## Ge/Si0.25Ge0.75(001) heterojunction with an interfacial Ge or Si atom replaced by P, 2D concentration of 1.59×10¹⁴ atoms per cm²
HSE results
remark: the alloy is an ordered stand-in
energy relative to the main interface site (in place of Ge, in the interior of Si0.25Ge0.75): 0.01 eV
energy relative to the main interface site (in place of Ge, in the third atomic layer of Si0.25Ge0.75): 0.00 eV
energy relative to the main interface site (in place of Ge, in the second atomic layer of Si0.25Ge0.75): 0.01 eV
energy relative to the main interface site (in place of Ge, in the interior of Ge): 0.08 eV